{"compound": "MgF2 (110) surface", "system": "reaction Mg* + 2 F* + Htfac(g) → Mg vacancy + MgF(tfac)(g) + HF(g) (tfac = trifluoroacetylacetonate) at a top Mg atom (originally bonded to 5 F), lateral cell area of 1.58 nm²", "method": "r2SCAN+rVV10", "remark": "this method missed its lab check on which materials etch", "overall reaction energy per atom removed [eV]": 5.35}